First-principles data

Cu2HgSnTe4 (space group I-42m, tetragonal), interstitial Li atom | a hydrogen-like model (on r2SCAN's band mass) (remark: a hydrogen-like estimate) | defect's donor level, below the conduction-band bottom: 0.01 eV | defect's deepest level, from the nearer band edge: 0.01 eV
Cu2FeSiSe4 (space group I-42m, tetragonal) | r2SCAN | calculated band gap: 0.76 eV